- cubic CrMn2Ni (space group Fm-3m, #225), +3.6% biaxial strain in the (001) plane, other dimensions held: MEAM (force field) lowest optical phonon at the zone centre (negative if imaginary) 124.2 cm⁻¹
- B2 TiRu (space group Pm-3m, #221), -3% uniaxial strain along [111]: HSE06 lowest optical phonon at the zone centre (negative if imaginary) 230.1 cm⁻¹